Computed values

A cobalt dopant on a silicon site in 3C-silicon carbide was studied in HSE06, where its d_min(Co–C), q = +1 equals 1.87 Å, its magnitude of the Co displacement from its lattice site for defect charge +1 equals 0.01 Å, its d_min(Co–C), q = 0 equals 1.92 Å, its magnitude of the Co displacement from its lattice site for defect charge 0 equals 0.03 Å, its d_min(Co–C), q = -1 equals 1.99 Å and its magnitude of the Co displacement from its lattice site for defect charge -1 equals 0.00 Å.